When dicesium plutonyl tetrachloride [C2/m, #12] is calculated with r2SCAN+rVV10, the shear modulus μ is 7.5 GPa, the Young's modulus (Y) is 19.7 GPa, the Poisson's ratio is 0.32, the D_calc is 4.47 g/cm³, the bulk modulus of elasticity is 17.5 GPa and the universal anisotropic index is 0.67.
When GaSe2Sn [I4/mcm, #140] is calculated with r2SCAN+rVV10, the shear modulus μ is 14.7 GPa, the Young's modulus (Y) is 39.2 GPa, the Poisson's ratio is 0.34, the D_calc is 5.51 g/cm³, the bulk modulus of elasticity is 40.3 GPa and the universal anisotropic index is 1.4.